Simulation summary

| Crystal | Symmetry | Theory | Remark | Formation energy [eV/atom] |
|---|---|---|---|---|
| HfCoNiSi2 | I-4m2, no. 119 | PBE+rVV10L | doubtful: it includes the strain energy of another functional's geometry | -0.75 |
| IrSbTe | Pca2_1, no. 29 | DFT (PBE) | doubtful: it includes the strain energy of another functional's geometry | -0.40 |
| Sr4Hf4Pb4BiAs | P1 | PET-OMAD-S (machine-learned potential) | - | -0.38 |
| NbAs | I4_1md, no. 109 | r2SCAN meta-GGA | doubtful: it includes the strain energy of another functional's geometry | -0.79 |
| ordered NiGe0.5Si0.5 | Pmc2_1, no. 26 | DFT (PBEsol) | - | -0.46 |
| TiTaNbC3 | Imm2, no. 44 | MACE-MPA-0 (machine-learned potential) | - | -0.74 |
| LaAlRu | Imma, no. 74 | r2SCAN meta-GGA | doubtful: it includes the strain energy of another functional's geometry | -0.49 |
| InAlO3 | Imma, no. 74 | DFT (PBEsol) | - | -2.43 |
| TiZrSn2S8 | C2/m, no. 12 | DFT (PBEsol) | - | -0.88 |
| TiGeSi | Fdd2, no. 43 | MS2 | doubtful: it includes the strain energy of another functional's geometry | -0.46 |
| Sn2SiGeO8 | Pm, no. 6 | RPBE | doubtful: it includes the strain energy of another functional's geometry | -1.56 |
| Cu2GaAlO4 | Pnnm | PBE+D3(BJ) | doubtful: it includes the strain energy of another functional's geometry | -1.68 |
| SnHf2SiO8 | P2 | DFT (PBE) | - | -2.76 |
| InGaZnO4 | R3m, no. 160 | MACE-MPA-0+D3(BJ) (machine-learned potential) | - | -1.85 |
| PdNiSn2 | Pmn21 | PET-OMat-S (machine-learned potential) | - | -0.33 |
| InGaAl2Se6 | Pm, no. 6 | r2SCAN+D3(BJ) | doubtful: it includes the strain energy of another functional's geometry | -0.79 |
| Ni3In2Bi2 | C2/m, no. 12 | PET-OMat-S (machine-learned potential) | - | -0.05 |
| AlB5P5N | P31m, no. 157 | PBEsol+D3 | doubtful: it includes the strain energy of another functional's geometry | -0.41 |
| Mg2Zn2STe3 | Pmm2 | PET-MAD-S 1.6 (machine-learned potential) | - | -0.92 |
| Li9Sb2As | Cmcm, no. 63 | DFT (PBEsol) | - | -0.65 |
| Cd5S3Se2 | R3m | DFT (PBE) | doubtful: it includes the strain energy of another functional's geometry | -0.64 |
| MgZn3S2Se2 | P3m1 | r2SCAN+D3(BJ)-ATM | doubtful: it includes the strain energy of another functional's geometry | -1.05 |
| MnVP2 | Pmn2_1, no. 31 | PET-OMat-S (machine-learned potential) | - | -0.70 |
| TaNbWSe4S2 | Cm, no. 8 | optB88-vdW | doubtful: it includes the strain energy of another functional's geometry | -0.88 |